Calculated properties

Task: estimate the rev-vdW-DF2 result for the band of the twist of CH2 bonded to two C (mixed with the rock of CH3 bonded to C; one mode per cell) at the reacting site before the step O-Ru(EtCp)* + N2H4 → O-Ru(NHNH2)* + EtCpH (earlier: Ru(EtCp)(dmpd) binds at O-H and loses dmpd as Hdmpd; dmpd = 2,4-dimethylpentadienyl) on hydroxylated α-cristobalite SiO2(101) (single silanols, 4.9 OH/nm²) (cell covering 1.6 square nanometres) (remark: not checked against measurements).
Answer: infrared intensity (per cell, field normal to the surface) 0.0 km/mol